vacancy-compensated Eu-doped Pca2₁ ZrO2, Eu on 12.5% of cation sites and vacancies on 3.12% of O sites, stress-free, one quasi-random Zr28Eu4O62 cell | r2SCAN+rVV10 (remark: not checked against measurements; a more distorted form of the stress-free polar phase is lower) | Hill average of the bulk modulus, K_H 205 GPa | Hill shear modulus, G_H 88 GPa
anatase TiO2 co-doped with 1 Dy substituting for Ti and 1 interstitial H per 16 formula units, lowest arrangement found, stress-free, space group P1, the ideal anatase cell's axes a ≤ b, single domain at 0 K and fixed strain | LDA (remark: the same calculation in r2SCAN+rVV10 missed its lab check; functionals disagree on whether it's polar; the cell is polar, so this may be a frozen ferroelectric's response) | orientationally averaged static dielectric constant 44.1 | total (electronic + ionic) dielectric constant along a 48.3 | static permittivity ε_b 57.5 | ε_c(0) 26.6
gaseous GaMe2(acac), name: (acetylacetonato)dimethylgallium | binary-encounter-Bethe (BEB) theory on G0W0 levels//ωB97X-D3(BJ) (remark: this method missed its lab check) | maximum total electron-impact ionization cross section 25.1 Å²
unmodified tantalum (110), ordered monolayer of the alkyne C14H26 (R-C≡CH → RCC* + ½ H2, R = dodecyl), 4.35 molecules per nm², 1 per cell | BEEF-vdW on rev-vdW-DF2 geometries (remark: this kind of calculation missed its lab check; such changes were mostly too negative) | ΔWF upon coating -0.85 eV